First-principles data

## Hf3TiS8 (R-3m, no. 166)
PET-OMAD-S (machine-learned potential) results
remark: doubtful: the cell and its end members may not have kept one structure
energy of mixing from TiS2 and HfS2 in the Fd-3m structure: 10.58 meV/atom